sphalerite (ZnS), complex formed by an Ag atom occupying a Zn lattice site and a Cl atom occupying a S lattice site, charge 0, atom: Ag with 3 S at 2.44 Å and 1 Cl at 2.83 Å, part of the defect by r2SCAN ΔSCF (remark: such values missed their lab check, which had only other elements) -> ΔEB(Ag 3d) relative to Ag_Zn (q = -1) 0.70 eV, initial-state term of ΔEB(Ag 3d) (reference: Ag on the Zn site, defect charge -1) 0.58 eV, final-state component of the Ag 3d CLS (vs. Ag_Zn with q = -1) 0.12 eV